Computed values

We ran hybrid DFT (HSE06) on potassium metaarsenate in R3̄, rhombohedral and found that its calculated VBM–CBM gap is 5.1 eV.
We ran DFT (r2SCAN) on Lu₂NS in R3m, rhombohedral (using the Sc₂NS cell parameters) and found that its calculated VBM–CBM gap is 0.0 eV.
When the V-Mo compound V₃Mo₂ in Fmmm, orthorhombic is calculated with DFT (r2SCAN), the calculated VBM–CBM gap is 0.0 eV.
We ran hybrid DFT (HSE06) on Bi₂GaO₄F in C2/m, monoclinic and found that its calculated VBM–CBM gap is 3.4 eV.